First-principles data

Ru7W [P-6m2, #187], neutral vacant tungsten site
functional: r2SCAN
change in total cell magnetization due to one vacancy: 0.00 μ_B

W2AgErO8 [C2/m, #12], neutral vacant oxygen site
functional: r2SCAN
remark: 4f moments left out
change in total cell magnetization due to one vacancy: 0.00 μ_B

Gd3BiO3 [C2/m], neutral O vacancy
functional: r2SCAN
change in total cell magnetization due to one vacancy: 0.00 μ_B

DyCsSe2 [R-3m, #166], neutral vacant selenium site
functional: r2SCAN
remark: 4f moments left out
change in total cell magnetization due to one vacancy: 0.96 μ_B

GaCo5Mn6 [Cmmm, #65], neutral vacant cobalt site
functional: r2SCAN
change in total cell magnetization due to one vacancy: 0.30 μ_B

spinel cadmium iron oxide, neutral vacant oxygen site
functional: r2SCAN+U
change in total cell magnetization due to one vacancy: 0.00 μ_B

LiMoN2 [P63/mmc], neutral N vacancy
functional: r2SCAN
change in total cell magnetization due to one vacancy: -3.28 μ_B

barium hexaselenodiphosphate(IV) [P21/c, #14], neutral vacant barium site
functional: r2SCAN
change in total cell magnetization due to one vacancy: 1.79 μ_B